Computed values

Calculations on the reaction Si-O + H2 → Si-H + H-O of one molecule with one Si-O bond in Si4O5N2 glass (at one 1.69 Å bond picked for a low transition state, with the attacked Si bonded to 3 N and 1 O, and the leaving O to 2 Si at an angle of 94° to the bond) with transition-state theory on r2SCAN+rVV10 (remark: not checked against measurements; a learned potential made the glass; other bonds change too; may be several orders of magnitude too high; no tunnelling or back reaction) yield a log₁₀ k (k in s⁻¹, from the reactant complex, 25 °C) of -16.2 and a reaction rate per bond at 25 °C in equilibrium with a gas reservoir at 1 bar (log10 of the value in s⁻¹) of -20.8. With r2SCAN molecular dynamics, we obtain for the recoil ejection of Pd from the surface of adsorbate-free Pd(100) (kick along the outward normal to the Pd atom, which has 8 Pd-Pd bonds to the surface and is outermost, 1.21 nm² cell at 0 K, one trajectory after a recoil of 5.426 eV) a normal translational energy E_n of Pd at time 172.54 fs of 0.72 eV and a normal translational energy E_n of Pd at time 220.54 fs of 0.49 eV. Calculations on the metathesis reaction SiH(OCH3)3 + SiH4 → SiH2(OCH3)2 + SiH3OCH3 in the gas phase with transition-state theory with Eckart tunneling on PBE0-D3(BJ)//ωB97X-D3(BJ) (remark: not checked against measurements; part of the path wasn't followed, so the barrier may be higher) yield a base-10 logarithm of the limiting high-pressure rate constant k_∞ in cm³ molecule⁻¹ s⁻¹ at 100 °C of -28.5, a base-10 logarithm of the limiting high-pressure rate constant k_∞ in cm³ molecule⁻¹ s⁻¹ at 200 °C of -25.4, a base-10 logarithm of the limiting high-pressure rate constant k_∞ in cm³ molecule⁻¹ s⁻¹ at 300 °C of -23.4 and a base-10 logarithm of the limiting high-pressure rate constant k_∞ in cm³ molecule⁻¹ s⁻¹ at 400 °C of -21.9. With r²SCAN, we obtain for AlAs (F-43m) with 6.25% of the Al atoms replaced by C (1.4×10²¹ cm⁻³) (periodic array of neutral dopants, at the undoped r2SCAN lattice, no spin-orbit coupling) (remark: not checked against measurements; one dopant per cell can't show mixed charge states) a number of free charge carriers in the host bands per impurity atom of 0.00.